Computed values

Sc4O4IBr3 in Cm; r2SCAN+D3(BJ)-ATM (remark: doubtful); hole mass (harmonic mean over directions): 0.752 m_e
LaPtSb in P3m1; PET-MAD-S 1.6 (machine-learned potential) (remark: doubtful); lowest optical phonon at the zone centre (negative if imaginary): 35.26 cm⁻¹
Al3AuLa3Si2 in P-62m, no. 189; DFT (PBEsol); elastic constant C33: 155.6 GPa; elastic constant C44: 72.79 GPa; Poisson's ratio (Hill average): 0.314
Rb2PI5 in I4mm, no. 107; DFT (PBEsol); energy of formation: -0.96 eV per atom